{"compound": "CsS2Sc4Se4", "space_group": "P2/m", "method": "r2SCAN", "net spin moment [μB per atom]": 0.00}